First-principles data

According to HSE06 ΔSCF on r²SCAN geometries, a Sc–O defect pair (Sc_Al–O_N) in wurtzite AlN (charge +1, atom: Sc with 3 N at 2.02 to 2.06 Å and 1 O at 2.10 Å, part of the defect) (remark: such values missed their lab check, which had only other elements) has a Sc 2p BE shift referenced to the scandium-on-aluminum defect with charge 0 of 1.13 eV.

At the r²SCAN ΔSCF level, a Sc–Sc defect pair (Sc_Zr–Sc_Zr) in monoclinic ZrO2 (space group P21/c, #14) (charge 0, atom: Sc with 7 O at 2.08 to 2.25 Å, part of the defect) (remark: such values missed their lab check, which had only other elements) shows a Sc 2p BE shift referenced to the scandium-on-zirconium defect with charge -1 of 0.18 eV, a Sc 2p BE shift due to initial-state effects, relative to the Sc-on-Zr defect at q = -1 of 0.22 eV and a final-state contribution to the Sc 2p core-level shift relative to Sc on the Zr site in charge state -1 of -0.04 eV.

According to r²SCAN ΔSCF, Cd on Ga's site next to Sc on Ga's site in wurtzite GaN (space group P63mc) (charge -1, atom: Sc with 4 N at 2.01 to 2.08 Å, part of the defect) (remark: such values missed their lab check, which had only other elements) has a Sc 2p BE shift referenced to the scandium-on-gallium defect with charge 0 of -0.60 eV, a Sc 2p BE shift due to initial-state effects, relative to the Sc-on-Ga defect at q = 0 of -0.58 eV and a final-state contribution to the Sc 2p core-level shift relative to Sc on the Ga site in charge state 0 of -0.02 eV.